First-principles data

When Au2Sn (P-3m1, trigonal) is calculated with r2SCAN+rVV10, the density is 13.13 g/cm³, the cohesive energy per atom is 3.73 eV atom⁻¹ and the DOS(EF) is 0.332 per eV per atom.
When ZnSb2 (P21/c, monoclinic) (temperature: 300) is calculated with r2SCAN+rVV10, the lattice thermal conductivity along the most conductive direction at 300 K (BTE, r2SCAN) is 8.73 W/mK, the isotope-pure κph at T = 300 K, averaged over directions (BTE, r2SCAN) is 6.70 W/mK, the 4-phonon to total scattering rate ratio for heat-carrying modes (phonon BTE, r2SCAN, 300 K) is 12.0 %, the MFP below which phonons contribute 50% of κ_lat at 300 K (r²SCAN, BTE) is 140.4 nm, the lattice contribution to the thermal conductivity along a at 300 K (Boltzmann transport, r2SCAN functional) is 5.73 W/mK and the b-axis κl at T = 300 K obtained by solving the BTE with the r²SCAN functional is 5.64 W/mK.
When Sr4SnTe5 (R-3m, rhombohedral) is calculated with r2SCAN+rVV10, the formation energy per atom is -1.66 eV atom⁻¹.
When Mg13ZnSe14 (P3m1, trigonal) (gap: G0W0, wavelength: 589, thickness: 500) is calculated with r2SCAN with independent particles and G0W0's gap, at long wavelengths, the zero-frequency IPA refractive index n(0) is 2.34 and the IPA birefringence Δn(0) in the static limit is 0.044.
When Cs2NdIO6 (Fm-3m) is calculated with r2SCAN+rVV10, the shear elastic modulus is 65 GPa and the Young's modulus of elasticity is 164 GPa.
When Tl4Ge7S3 (P-3m1, trigonal) is calculated with r2SCAN+rVV10, the bulk modulus B0 is 35 GPa.
When Rb2Ba2O (P63/mmc, hexagonal) (wavelength: 633, thickness: 10) is calculated with r2SCAN, the reflectivity difference ΔR between polarisations at λ = 633 nm is 14 points, the ⟨σ_abs⟩/V over the 400–700 nm band for a small sphere in H₂O is 54.0 μm² per μm³, the ⟨σ_abs⟩/V over the 700–1350 nm band for a small sphere in H₂O is 22.3 μm² per μm³ and the average interband ε2 from 800 to 2500 nm is 14.1.
We ran G0W0@r2SCAN (with r2SCAN's spin-orbit coupling added) on Li4HgP2 (Cc, monoclinic) and found that its calculated lowest direct G₀W₀ quasiparticle gap including SOC is 1.73 eV and its calculated difference between the direct and fundamental band gaps (G0W0+SOC) is 0.05 eV.
We ran r2SCAN on ordered ScSe0.25S0.75 (Pm-3m, cubic) and found that its shear elastic modulus is 56 GPa and its Young's modulus of elasticity is 141 GPa.
We ran HSE06 on α-lanthanum disulfide (carriers: electrons) and found that its minimum same-k energy spacing from the lowest conduction band to the next near the conduction band minimum in HSE06 is 1.55 eV, its minimum vertical separation between the two lowest conduction bands near the CBM (HSE06, up to 5 eV) is 1.55 eV and its HSE06 limited electron DOS mass is 0.40 m_e.
We ran r2SCAN with independent particles and HSE06's gap, where absorption reaches 1 per μm on Cs2RbHf3Ge3SbO16 (Cm, monoclinic) (gap: HSE06, wavelength: 589, thickness: 500) and found that its optical absorption edge taken at α = 1 μm⁻¹ is 5.32 eV.
When La3Pd7Au2 (P4/mmm, tetragonal) (spin-orbit: if heavy) is calculated with the bands' velocities (r2SCAN, with PBEsol's spin-orbit correction), the ħω_p (r²SCAN) is 3.78 eV.
We ran r2SCAN on LaY(BH4)6 (Fm-3, cubic) and found that its volume per atom is 11.4 Å^3/atom.
We ran r2SCAN with the gap of HSE06, with independent particles on barium aluminum niobate (Ba2AlNbO6) (Fm-3m, cubic) and found that its film k at 193 nm is 1.11 and its Re(ñ) of the film at 193 nm is 1.63.
We ran r2SCAN on CaMg2Ga2P4 (R-3m) and found that its density is 3.03 g/cm³ and its cohesive energy per atom is 3.43 eV atom⁻¹.
When hexavanadium tridecaoxide (V6O13) (C2/m, monoclinic) (gap: HSE06, wavelength: 365, period: 100, width: 30, height: 150) is calculated with Meep, on r2SCAN+U, the wire-grid extinction ratio (ER) at λ = 365 nm is 9.3 dB and the wire-grid polarizer transmittance at 365 nm is 80 %.